Cu2HgSnS4 in I-42m, Zn substituting for Hg, 1 in 4 by r²SCAN => lattice parameter a 5.541 angstrom, unit cell dimension c 10.92 angstrom, mean dopant–neighbour distance over the 4 closest atoms 2.380 angstrom, change in average atomic volume -1.819 %